{"compound": "Ge2PN3", "space_group": "P2_1, no. 4", "method": "GGA-PBEsol", "remark": "doubtful", "density [g/cm³]": 5.309, "mean distance to the nearest neighbour [Å]": 1.706, "lattice constant a [Å]": 4.736, "lattice constant b [Å]": 5.268, "lattice constant c [Å]": 5.474, "mean distance from P to its nearest neighbour [Å]": 1.736}
{"compound": "GeSe2", "space_group": "P6_3mc, no. 186", "system": "biaxially strained by -3% in the (0001) plane", "method": "optPBE-vdW", "density of states within about 0.2 eV of the Fermi level [states/eV per atom]": 0.350, "energy relative to the unstrained cell [meV/atom]": 19.31, "mean in-plane stress, positive in tension [GPa]": -4.314}
{"compound": "CdHgSTe", "space_group": "Pmm2, no. 25", "method": "PET-MAD-S 1.6 (machine-learned potential)", "shear modulus (Hill average) [GPa]": 14.87, "Young's modulus (Hill average) [GPa]": 40.37, "Poisson's ratio (Hill average)": 0.357, "longitudinal speed of sound in a polycrystal [km/s]": 3.209, "transverse speed of sound in a polycrystal [km/s]": 1.513, "elastic Debye temperature [K]": 162.8}
{"compound": "In4GeS3", "space_group": "I4/mmm, no. 139", "method": "GGA-PBEsol", "volume [Å³ per atom]": 21.6}
{"compound": "YLuZr", "space_group": "P3m1, no. 156", "method": "GGA-PBEsol", "density of states within about 0.2 eV of the Fermi level [states/eV per atom]": 1.308, "mean Fermi velocity [10⁵ m/s]": 2.742, "shear modulus (Hill average) [GPa]": 28.65, "Young's modulus (Hill average) [GPa]": 73.39, "elastic constant C11 [GPa]": 103.2, "elastic constant C12 [GPa]": 41.55}
{"compound": "Mg3ZnO2S2", "space_group": "C2", "method": "GGA-PBEsol", "mean electronic relative permittivity": 4.431, "long-wavelength refractive index (mean over directions)": 2.105}
{"compound": "Mo2WN6", "space_group": "C222, no. 21", "method": "GGA-PBEsol", "remark": "doubtful", "mean electronic relative permittivity": 13.88, "long-wavelength refractive index (mean over directions)": 3.725}
{"compound": "GaAl2N2P", "space_group": "P3m1, no. 156", "system": "-0.75% axial strain in the [11-20] direction", "method": "r²SCAN", "lattice constant a [Å]": 3.354, "lattice constant c [Å]": 8.439, "density [g/cm³]": 3.709, "mean distance to the nearest neighbour [Å]": 1.987, "shortest distance from Ga to its first shell of neighbours [Å]": 1.963, "longest distance from Ga to its first shell of neighbours [Å]": 2.030}